Crystal; Case; Functional; Remark; Free energy of activation ΔG_act (25 °C, max. rise from reactants or any prior minimum, even off-path) [kJ/mol]; log10 of the per-bond transition state theory rate in s⁻¹ at 25 °C with 1 M preformed etchant complex
the aqueous cleavage of the Si-O bond of Si(NH2)2(OH)-OSiH3 (a cluster model of silicon oxynitride) by F⁻ with NH4⁺; 3 further explicit waters, etchant at 1 mol/L, its parts already together, associative path; LC-ωPBE-D3(BJ)/SMD//B3LYP-D4; "this method missed its lab check; probably overstates the barrier, as another protonated group would leave first"; 69.7; 0.6